DFT results

a single Os adatom on bare MgO(100) was studied in r2SCAN+rVV10 (remark: this method missed its lab check on metal adatoms; functionals disagree on its spin), where its E_ad, free-atom reference (negative for exothermic adsorption) equals -1.901 eV.
Within HSE06 on r2SCAN geometries, an In atom (bonded to 5 O; 2.88 Å from the defect) at interstitial H (charge -1; as H on metal; nearest metals In at 1.7 Å, In at 2.1 Å, In at 2.9 Å, Ga at 3.0 Å and In at 3.6 Å) in indium gallium oxide (amorphous, 3 In per 1 Ga) (remark: such values missed their lab check, which had only other elements; a learned potential made the glass; usually not the lowest form at this charge; includes a lasting rearrangement of the glass) is found to have a ¹¹⁵In C_Q of 308 MHz.